DFT results

an optimally tuned hybrid with spin-orbit coupling run on CsLa2Ti2NbO10 (space group #99) finished: calculated energy band gap = 3.90 eV [experiment: CsLa2Ti2NbO10 (Dion-Jacobson layered perovskite, P4/mmm): optical gap = 3.85 eV (powder, direct-gap Tauc plot, slightly oxygen-deficient, UV-vis reflectance Tauc plot)]
r2SCAN meta-GGA run on NaAgGa2O4 (space group P-3m1) finished: mass per unit volume = 6.26 g/cm3, energy above the convex hull of competing phases = 7 meV per atom, cohesive energy per atom = 4.36 eV per atom
an optimally tuned hybrid with spin-orbit coupling run on CuMg2GaSe4 (space group #121) finished: calculated energy band gap = 2.60 eV
r2SCAN meta-GGA run on Tc5Si3(001) surface (space group #140) finished: γ_surf = 2.23 J m⁻²